formula & case & theory & remark & Fermi contact hyperfine parameter a of ¹¹⁵In [MHz] & b(¹¹⁵In) (A∥ = a + 2b) [MHz] \\
\hline
cubic In$_{2}$O$_{3}$ & Te incorporated on the O sublattice ($\mathrm{Te_{O}}$), charge +1, spin 1/2, about C1 symmetry, nucleus: In with 6 O at 2.12 to 2.25 Å, 4.24 Å from the atom with the most spin & HSE & this charge is never the stable one; the isotropic part lacks core polarization & 85.3 & 6.04 \\